Calculated properties

Hf7TiO16 in #1 was studied in HSE06, where its theoretical E_gap equals 4.90 eV.
Within HSE06, Mg2TaN3 in Cmc21 is found to have a theoretical E_gap of 4.17 eV.
Y2WO6 in I-42m was studied in HSE06, where its theoretical E_gap equals 5.60 eV.
HgCd4S5 in #160 was studied in HSE06, where its theoretical E_gap equals 1.51 eV.
Within HSE06, Ga2GeS in #122 is found to have a theoretical E_gap of 1.57 eV.
Within r2SCAN, V2MoRu in #225 is found to have a theoretical E_gap of 0.00 eV.
Within HSE06, KAl2(PO4)2F·4H2O in #32 is found to have a theoretical E_gap of 7.05 eV.
Within an optimally tuned hybrid with spin-orbit coupling, Ca2Sn3O8 in #12 is found to have a theoretical E_gap of 5.32 eV.
Within r2SCAN+rVV10, PCl2F in #62 is found to have a theoretical E_gap of 4.39 eV.
Within r2SCAN0, KLu3F10 in #225 is found to have a theoretical E_gap of 10.37 eV.
Hf15SiO32 in #1 was studied in HSE06, where its theoretical E_gap equals 5.83 eV.
Within HSE06, MgTiF6 (magnesium hexafluorotitanate) in #148 is found to have a theoretical E_gap of 7.04 eV.
Within GW (G0W0 from r2SCAN), Cd4Te2SeS in #121 is found to have a theoretical E_gap of 1.55 eV.
Mn3Zn5 in Cmmm was studied in r2SCAN, where its theoretical E_gap equals 0.00 eV.
Within HSE06, Mg2BiN in #74 is found to have a theoretical E_gap of 0.00 eV.
Ge3P4 in #215 was studied in HSE06, where its theoretical E_gap equals 0.77 eV.